Calculated properties

an independent-particle absorption spectrum with spin-orbit coupling (PBE, with HSE06's shift) predicts that Pa2Pb3O8 (No. 139) (gap: HSE06, wavelength: 589, thickness: 500) has a V_d (with SOC) of 11.3. r2SCAN meta-GGA predicts that SnBaN2 (No. 19) (NM calculation) has a formation enthalpy of -0.44 eV atom⁻¹. rev-vdW-DF2 predicts that ThLuTeBr5 (No. 6) has a ρ_calc of 6.29 g/cm3 and an energy above the convex hull of competing phases of 86 meV/atom. GGA-PBE gives AlNiSc (No. 62) a magnetization M of 0.00 μB per atom.